SrF2 (bulk) (Fm-3m), etch reaction SrF2(s) + Hdmae(g) → SrF(dmae)(g) + HF(g) (dmae = 2-dimethylaminoethoxide) | RPBE//r2SCAN+rVV10 (remark: only r2SCAN+rVV10 has a lab check's verdict) | ΔE_overall per atom removed: 3.80 eV